First-principles data

amorphous ternary oxide containing indium and zinc in a mole ratio of 1 to 5, O atom (bonded to 1 In and 4 Zn; to 4 Zn without the defect; 3.46 Å from the defect) at interstitial H (charge +1; as a hydroxyl; nearest metals Zn at 2.3 Å, Zn at 2.3 Å, Zn at 2.6 Å, Zn at 2.6 Å and Zn at 2.7 Å) by DFT (r2SCAN) (remark: such values missed their lab check; a learned potential made the glass; the sign means little, as η is near 1) → NQCC C_Q for ¹⁷O 1.01 MHz, quadrupolar asymmetry parameter ηQ 0.93
a-InGaZnO (In:Ga:Zn = 3:1:1), O atom (bonded to 3 In and 1 Zn; 2.53 Å from the defect) at an O vacancy holding one H (charge +1; as H on metal; the missing O was bonded to 4 In; nearest metals In at 2.1 Å, In at 2.3 Å, In at 2.3 Å, In at 2.5 Å and In at 3.1 Å) by DFT (r2SCAN) (remark: such values missed their lab check; a learned potential made the glass; the sign means little, as η is near 1) → NQCC C_Q for ¹⁷O -1.46 MHz, quadrupolar asymmetry parameter ηQ 0.98
amorphous In-Ga-Zn oxide (In:Ga:Zn = 4:1:1), O atom (bonded to 3 In and 1 Ga at 1.88 to 2.57 Å), defect-free, quenched sample 5 by HSE06 on r2SCAN geometries (remark: such values missed their lab check; a learned potential made the glass) → NQCC C_Q for ¹⁷O -3.21 MHz
amorphous In-Ga-Zn oxide (In:Ga:Zn = 4:2:3), O atom (bonded to 1 Ga and 2 Zn; 3.49 Å from the defect) at an O vacancy (charge 0; the missing O was bonded to 1 In, 1 Ga and 1 Zn; nearest metals Ga at 1.7 Å, Zn at 1.9 Å, In at 2.4 Å, Zn at 3.0 Å and Zn at 3.5 Å) by DFT (r2SCAN) (remark: such values missed their lab check; a learned potential made the glass) → NQCC C_Q for ¹⁷O 3.40 MHz, quadrupolar asymmetry parameter ηQ 0.72